Calculated properties

According to r2SCAN+rVV10, the band of the rock of CH3 bonded to N (the 2nd highest in wavenumber of 3 such; one mode per cell) at the reacting site before the step O-H* + (O)2Hf(C5H5)(NMe2)* → (O)3Hf(C5H5)* + HNMe2 (earlier: HfCp(NMe2)3 binds at O-H and loses NMe2 as HNMe2, then the grafted group loses NMe2 as HNMe2 to another O-H) on amorphous SiO₂ with a surface OH density of 4.1 nm⁻² (cell covering 1.5 square nanometres) (remark: not checked against measurements; one small patch, and a learned potential made the glass) has a surface-normal component of the infrared intensity per cell of 1.2 km/mol.
According to rev-vdW-DF2, the band of the antisymmetric deformation of CH3 bonded to Ge (2 modes per cell) at the reacting site after the step SiH3CH3(g) → SiH3* + CH3* (at neighbouring atoms of two dimers in one row (bare Ge and bare Ge)) on otherwise H-covered Si(001)-2×1 (2.4 nm² cell) (remark: not checked against measurements; the product may have lower forms) has a surface-normal component of the infrared intensity per cell of 1.6 km/mol.